First-principles data

TlRbLa₂O₄ in #187 by DFT-r2SCAN (remark: without LO-TO splitting) → highest optical phonon frequency at Γ 435 cm⁻¹
C₄H₁₂Si in #62, P = 4 GPa by r2SCAN+D4 → m_e* 0.59 m_0
Ag2Cu5 in I4/mmm, started as I4/mmm by EAM (force field) → compression modulus 138 GPa
cubic perovskite BaBiO₃, P = 1.5 GPa by DFT-HSE06 (remark: doubtful: the cells may differ in a second way, such as a distortion that only some of them made, so their differences needn't come from the stated change) → N(E) within ~0.4 eV of E_F 0.111 states/eV per atom
Sr₃In₂O₄Te₂ in #166 by DFT (LDA) → calculated band-gap energy 0.00 eV
Li₃AgLu₄Te₈ in #164 by DFT-PBEsol → average volume per atom 26.4 Å³/atom
Pd₄Si in #129 by DFT-r2SCAN → average volume per atom 15.2 Å³/atom
rock-salt VN in Fm-3m by PBEsol+DMFT → max. long-lived d moment (PM state) 0.406 μ_B, largest instantaneous d-shell magnetic moment 1.774 μ_B, quasiparticle mass enhancement factor m*/m_b 1.550
Ti10B5CSi4 in Pm, +1% uniaxial strain along [100], other dimensions held by DFT-PBEsol → calculated band-gap energy 0.00 eV
V in Pm-3n by DFT-r2SCAN → N(E) within ~0.2 eV of E_F 1.146 states/eV per atom
InGa₃Al₂N₆ in #146 by PET-OMat-S (machine-learned potential) → single-crystal elastic constant C44 89.89 GPa, Poisson's ratio (Voigt–Reuss–Hill average) 0.243, estimated Vickers hardness (empirical correlation) 15.41 GPa, longitudinal wave velocity of the polycrystalline aggregate 7.513 km/s, transverse acoustic velocity v_T in polycrystalline form 4.375 km/s, θ_D^el 631.4 K
Zr₃Ni₃Al₂Ga in #38, using the Zr₃Pt₃Al₂Ga cell parameters by WC → N(E) within ~0.2 eV of E_F 0.532 states/eV per atom
La₂Zn₂Cu in #12 by DFT-PBEsol → θ_D^el 179.3 K
CsPbBr₃ in #63 by DFT-HSE06 → largest Pb–ligand distance in the first coordination shell 3.075 Å
AlB₂N₂P in #156 by PET-OMAD-S (machine-learned potential) → ΔH_f -0.69 eV/atom
SbInO₃ in #62 by WC → calculated lowest direct bandgap 1.786 eV
hcp Cd in P63/mmc by optB88-vdW (remark: doubtful: it relaxed to a cell whose proportions differ from the given one's by over 8%; without LO-TO splitting) → highest optical phonon frequency at Γ 131 cm⁻¹
BaTaO₃ in #221 by DFT-r2SCAN → compression modulus 196 GPa
hexagonal WO₃ in #191, +3.38% shear deformation between [11̄00] and [0001] by SOGGA → m_e* 0.24 m_0; vs experiment: unstrained WO3 (P21/c): electron mass 0.9 m_e (298 K, approximate value)
UFe₄Si₄ in #87 by rev-vdW-DF2 (remark: not the ground state) → N(E) within ~0.2 eV of E_F 1.126 states/eV per atom, spin polarization P close to the Fermi level 42.73 %, largest single-site spin moment (m_max) 1.537 μ_B
Ba₂Pt₃CuSn₄ in #115, uniaxial strain ∥ [001]: +3% by DFT-PBEsol → average volume per atom 23.6 Å³/atom
CoAl2Sn2 in C2/m by DFT-r2SCAN → ΔH_f 0.04 eV/atom
EuRh₂ in #227, ε_biax = -2.4% in the (001) plane by WC → calculated band-gap energy 0.00 eV
KAuCdS₂ in #13, uniaxial strain ∥ [100]: -0.5% by DFT-HSE06 → lattice parameter a 6.948 Å, lattice parameter b 5.589 Å, lattice constant c 7.168 Å, crystallographic density D_x 5.074 g/cm3, average nearest-neighbour interatomic distance 2.552 Å, min. S–1NN distance 2.309 Å